DFT results

monoclinic Tl$_2$HBr$_3$ (C2/c) | r2SCAN+rVV10 | hole effective mass at 8° from the normal to the ab plane: 0.41 m₀ | hole effective mass along [010]: 0.63 m₀ | hole mass 8° off the a-axis: 0.96 m₀
rhombohedral Mg$_4$SnGe (R$\bar{3}$m) | DFT (r2SCAN) | hole effective mass in the ab plane: 0.23 m₀ | c-axis hole effective mass: 1.0 m₀
orthorhombic BaAs$_2$Te$_4$ (Fdd2) | r2SCAN+rVV10 | c-axis hole effective mass: 0.59 m₀ | m*$_h$,a: 0.88 m₀ | hole effective mass along [010]: 1.5 m₀
monoclinic CsAgLaCl$_5$ (C2/c) | r2SCAN+rVV10 | effective mass of holes at 4° to the bc-plane normal: 2.8 m₀ | hole effective mass along [010]: 6.3 m₀ | hole effective mass at 4° from the c axis: 6.9 m₀
monoclinic Sr$_5$P$_8$ (C2/m) | r2SCAN+rVV10 | hole mass 2° off the a-axis: 0.46 m₀ | hole effective mass along [010]: 0.77 m₀ | hole effective mass at 2° from the normal to the ab plane: 2.1 m₀
hexagonal Ga$_6$(BO$_3$)$_5$F$_3$ (P6$_3$/m) | DFT (r2SCAN) | hole effective mass in the ab plane: 15 m₀ | c-axis hole effective mass: 4.3 m₀
monoclinic C$_6$H$_4$CuN$_6$O$_4$ (C2/m) | r2SCAN+rVV10 | hole effective mass along [010]: 4.8 m₀
monoclinic Cu$_2$HgSiTe$_2$Se$_2$ (C2) | r2SCAN+rVV10 | hole effective mass at 21° from the normal to the ab plane: 0.15 m₀ | hole effective mass along [010]: 0.48 m₀ | hole mass 21° off the a-axis: 2.2 m₀
rhombohedral AgNbO$_3$ (R$\bar{3}$) | DFT (r2SCAN) | hole effective mass in the ab plane: 4.0 m₀ | c-axis hole effective mass: 2.1 m₀
monoclinic K$_2$LiAsO$_4$ (C2/m) | DFT (r2SCAN) | hole effective mass at 16° from the c axis: 7.1 m₀ | hole mass transverse to that direction: 25 m₀
trigonal K$_3$Ti$_2$NbO$_8$ (P$\bar{3}$m1) | DFT (r2SCAN) | hole effective mass in the ab plane: 2.3 m₀ | c-axis hole effective mass: 2.6 m₀
rhombohedral Sr$_2$Mn(BO$_3$)$_2$ (R$\bar{3}$m) | r2SCAN+U | hole effective mass in the ab plane: 1.8 m₀ | c-axis hole effective mass: 2.6 m₀
Ba4VN4 (P-1) | DFT (r2SCAN) | effective hole mass along a direction 16 degrees from the crystallographic b axis: 0.44 m₀ | hole effective mass along a direction 15° from [1$\bar{1}$1]: 2.5 m₀ | effective mass of holes at 22° to the bc-plane normal: 4.2 m₀
monoclinic MnCrTeO$_6$ (C2/c) | r2SCAN+U | hole effective mass along a direction 13° from [101]: 3.8 m₀ | hole effective mass along [010]: 4.0 m₀ | hole effective mass along a direction 19° from [10$\bar{1}$]: 5.4 m₀
orthorhombic C$_{16}$H$_{18}$O$_2$ (Fdd2) | r2SCAN+rVV10 | m*$_h$,a: 5.0 m₀ | hole effective mass along [010]: 12 m₀ | c-axis hole effective mass: 12 m₀
tetragonal Cs$_4$RbF$_5$ (I4/m) | DFT (r2SCAN) | hole effective mass in the ab plane: 5.7 m₀ | c-axis hole effective mass: 1.1 m₀